Computed values

aqueous [WO2(C3H2O4)(OH)(H2O)]⁻, octahedral, singlet, ligand bound by 2 carboxyl O; ligand, in any protonation state: malonate by B3LYP-D4/C-PCM with 12 explicit outer waters -> mean bond length from W to the ligand's carboxyl O 2.084 Å, mean bond length from W to oxo 1.752 Å, mean bond length from W to hydroxide 1.899 Å, mean bond length from W to water 2.292 Å, number of hydrogen bonds donated to the outer waters 3, number of hydrogen bonds accepted from the outer waters 7
[WO2(C2O4)(OH)2]²⁻ in aqueous solution, octahedral, singlet, ligand bound by 2 carboxyl O; ligand, in any protonation state: oxalate by B3LYP-D4/C-PCM with 12 explicit outer waters -> mean bond length from W to the ligand's carboxyl O 2.228 Å, mean bond length from W to oxo 1.752 Å, mean bond length from W to hydroxide 1.957 Å, number of hydrogen bonds donated to the outer waters 2, number of hydrogen bonds accepted from the outer waters 8
[WO2(C3H2O4)(OH)2]²⁻ in aqueous solution, octahedral, singlet, ligand bound by 2 carboxyl O; ligand, in any protonation state: malonate by B3LYP-D4/C-PCM with 12 explicit outer waters -> mean bond length from W to the ligand's carboxyl O 2.176 Å, mean bond length from W to oxo 1.766 Å, mean bond length from W to hydroxide 1.945 Å, number of hydrogen bonds donated to the outer waters 2, number of hydrogen bonds accepted from the outer waters 8
[WO2(C2H3O2)2(OH)2]²⁻ in aqueous solution, octahedral, singlet, ligand bound by 2 carboxyl O; ligand, in any protonation state: acetate by B3LYP-D4/C-PCM with 12 explicit outer waters -> mean bond length from W to the ligand's carboxyl O 2.245 Å, mean bond length from W to oxo 1.752 Å, mean bond length from W to hydroxide 1.955 Å, number of hydrogen bonds donated to the outer waters 0.00, number of hydrogen bonds accepted from the outer waters 10